zinc-blende InAs, Co-on-In substitution (Co_In), defect charge -1, spin moment 3 μB, concentration 1·10²⁰ cm⁻³, neglecting scattering by free electrons and holes / HSE06 (partly with r2SCAN force constants) + T-matrix and Boltzmann transport (remark: the same calculation in r2SCAN missed its lab check on dopants that give free carriers; the defect's scattering is probably a little low; leaves out scattering by the defect's spin or reorientation) / defect contribution to the mean phonon scattering rate at 0.5 THz: 0.041 ns⁻¹ / defect contribution to the mean phonon scattering rate at 1 THz: 0.91 ns⁻¹ / defect contribution to the mean phonon scattering rate at 1.5 THz: 11 ns⁻¹ / defect contribution to the mean phonon scattering rate at 2 THz: 50 ns⁻¹
bare tetragonal SrTiO3(001), TiO2-ended, ordered monolayer of the phosphonic acid C10H6F17O3P (R-PO(OH)2 → RPO3H* + H*, R = 1H,1H,2H,2H-perfluorodecyl, H* on a surface anion), molecular coverage 3.3 nm⁻², 1 per periodic cell / rev-vdW-DF2 (remark: this kind of calculation missed its lab check; such tilts were far too large) / angle between the chain axis and the surface normal: 37 deg
N2H4 on clean In0.5Ga0.5As(110), molecular adsorption, coverage 0.69 nm⁻² / HSE06-D3//r2SCAN+rVV10 (remark: the same calculation in r2SCAN+rVV10 missed its lab check; the alloy is an ordered stand-in) / adsorption energy E_ads (negative = exothermic): -1.42 eV
hydroxylated α-Al2O3 (0001) facet with bridge-bonded OH at a surface concentration of 15.3/nm², Si atom (in C4H13N2Si; bonded to H and 2 N, and to O of the surface) of the adsorbed product of the step O-H* + SiH(NMe2)3 → O-SiH(NMe2)2* + HNMe2, areal coverage of 0.73 per square nanometer / r2SCAN+rVV10 (remark: the product may have lower forms) / Si–N bond length: 1.75 angstrom
α-cristobalite SiO2(101) surface with a single-silanol density of 4.9 nm⁻², reaction O-Fe(C5H5)* + H2 → O-FeH* + CpH (co-reactant's ligand exchange; following O-H* + FeCp2 → O-Fe(C5H5)* + CpH; the grafted Fe is bonded to one O and one OH of the surface), in-plane supercell area 1.63 nm² / r2SCAN+rVV10 / transition-state interatomic distance of the H–C bond made in the reaction: 1.40 angstrom / transition-state interatomic distance of the Fe–H bond made in the reaction: 1.70 angstrom / TS bond length of the H–H bond that is cleaved: 1.16 angstrom / length of the shortest of 5 scissile Fe–C bonds in the TS geometry: 2.17 angstrom / length of the longest of 5 scissile Fe–C bonds in the TS geometry: 3.12 angstrom / lower bound on ν_imag at the transition state: 1222 1/cm
substitutional nitrogen (N_O) near the interface in an amorphous HfO2-on-InGaZn4O7 stack, both layers amorphous, 2.8 Å into the amorphous HfO2 from interface 2, at a site bonded to 3 Hf + 1 Zn, Fermi level at the VBM of amorphous InGaZn4O7, against N2 molecules and O2 molecules / DFT-r2SCAN (remark: one site in one model; includes a wider rearrangement of the stack; not converged with the cell's size; not checked against measurements) / defect formation energy in charge state +5: -0.17 eV / defect formation energy in charge state +4: 0.93 eV / defect formation energy in charge state +1: 3.66 eV
Hf1 O4 Zr1 (space group Pc), Sr-vacancy pair (Sr_Hf–V_O), ordered alloy, ground-state structure in each charge state / DFT-HSE06 (remark: not checked against measurements) / E(-/2-) - E_VBM: 4.80 eV / ∂(ε(-1/-2) − E_VBM)/∂P: 9 meV/GPa / rate of change with pressure of EC − ET for the (-1/-2) level: 2 meV/GPa
H_O (one H on an O site) in amorphous In-W-Zn oxide with In:W:Zn = 3:1:2, charge state +1, H bonded to two In atoms (1.88 and 1.96 Å), closest O 2.59 Å away from H / DFT-r2SCAN (remark: a learned potential made the glass; this method's wavenumbers just missed their lab check) / ω_max of H (harmonic): 1476 1/cm / net charge on H by Bader partitioning: -0.46 e
a-In–Ga–Zn–O with cation ratio In:Ga:Zn = 3:2:1, O atom (bonded to 3 In and 1 Zn; 3.43 Å from the defect) at an O vacancy (charge 0; the missing O was bonded to 4 In; nearest metals In at 1.7 Å, In at 2.1 Å, In at 2.1 Å, In at 2.3 Å and Ga at 3.3 Å) / DFT-r2SCAN (remark: not checked against measurements; a learned potential made the glass; with the core hole its sign may differ) / initial-state ΔBE(O 1s) vs. the O mean in the defect-free film: 0.20 eV / initial-state O 1s core-level shift (CLS) from the same atom's binding energy in the pristine structure: -0.06 eV
ZrSi2 (space group Cmcm), Sc on Zr's site, rich limits set by the pure elements or spontaneous vacancies, ignoring other compounds / optB86b-vdW on r2SCAN geometries (remark: not checked against measurements) / heat of solution of bulk scandium at the Zr-rich limit: 0.09 eV / heat of solution of bulk scandium at the Si-rich limit: -1.92 eV
Al(CH3)2F adsorbed on Al-terminated Ni2Al3(10-11) / RPBE//rev-vdW-DF2 (remark: the same calculation in rev-vdW-DF2 missed its lab check) / E_ads (negative if bound): -1.11 eV / formation energy relative to Al(s), CH4(g), HF(g) and H2(g): -1.07 eV
monoclinic ZrO2 (space group P21/c), B at an interstitial site (B_i) / r2SCAN with HSE06 band edges (remark: a lower state may be missing; such peaks were too low in GaN) / free-to-bound emission peak (radiative hole capture, initial q = -3): 3.64 eV
zircon (ZrSiO4), Pb-on-Si substitution (Pb_Si) / DD-RSH-CAM (remark: this charge state isn't settled) / nearest-neighbour Pb–O distance, charge state -2: 2.17 angstrom / displacement of Pb from the lattice site in charge state -2: 0.67 angstrom
zinc-blende GaP (space group F-43m), Co-on-Ga substitution (Co_Ga), μ_tot(q = 0) = 2 μB, μ_tot(q = -1) = 3 μB / DFT-HSE06 (remark: depends on the cell's size; such values missed their lab check) / relaxation energy in charge state 0, from the equilibrium geometry of charge state -1: 0.05 eV / Huang–Rhys factor in charge state 0, starting from the geometry of charge state -1: 2.0 / energy of the effective phonon mode at charge 0, 1D configuration coordinate for the 0/-1 transition: 18 meV / relaxation energy in charge state -1, from the equilibrium geometry of charge state 0: 0.06 eV / Huang–Rhys factor in charge state -1, starting from the geometry of charge state 0: 2.2 / energy of the effective phonon mode at charge -1, 1D configuration coordinate for the 0/-1 transition: 21 meV
vacancy-compensated Gd-doped Pca2₁ Hf0.5Zr0.5O2, Gd on 12.5% of cation sites and vacancies on 3.12% of O sites, film constrained in plane to the (111) net of the polar phase, biaxially strained by +2%, own lowest-energy orientation, alloy modeled by one Hf14Zr14Gd4O62 SQS / r2SCAN+rVV10 (remark: not checked against measurements; the best-oriented polar phase is strongly distorted) / pseudocubic short-axis length: 5.134 angstrom / length of the middle pseudocubic axis: 5.162 angstrom / long-axis lattice parameter of the pseudocubic cell: 5.291 angstrom
O-precovered Ru(0001) (0.25 ML, hcp sites, 2×2), C atom (in C8H20N2Si; bonded to 3 H and C; one of 4 alike) of reacted SiH2(NEt2)2 (split into C8H20N2Si (on O and Ru) and 2 × H (on Ru)), areal coverage of 0.57 per square nanometer / r2SCAN ΔSCF on r2SCAN+rVV10 geometries (remark: its lab check passed, but had no case like this; other products may be lower) / C 1s core-level binding energy relative to EF (calibrated against one experimental peak): 284.78 eV